Simulation summary

r2SCAN predicts that Mn on Hf's site in monoclinic HfO2 [P21/c] (charge -2, 5 unpaired electrons) has a minimum manganese–oxygen separation r_min of 2.08 angstrom, a Mn–O stretching force constant for the nearest O atom of 3.9 eV/Å², an interatomic distance r_Mn–O (2nd nearest O) of 2.10 angstrom, a bond-stretching force constant between manganese and its 2nd closest oxygen atom of 3.1 eV/Å², a Mn–O distance (3rd nearest O atom) of 2.20 angstrom and a spring constant for stretching between manganese and the 3rd closest oxygen atom of 1.1 eV/Å².